* Cs6ZnSnTe6 (Cm): DFT (PBEsol) enthalpy of formation -0.85 eV per atom